r²SCAN predicts that SrPa₂O₆ (space group P3₁12, no. 151) has a net magnetic moment μ of 0.00 Bohr magnetons per atom. r²SCAN gives K2Li2PbO4 (space group P-1) a net magnetic moment μ of 0.00 Bohr magnetons per atom. r²SCAN predicts that Pd₅Bi (space group Cmme, no. 67) has a net magnetic moment μ of 0.00 Bohr magnetons per atom. r²SCAN gives Sr₃MgNb₂O₉ (space group P3̄m1, no. 164) a net magnetic moment μ of 0.00 Bohr magnetons per atom.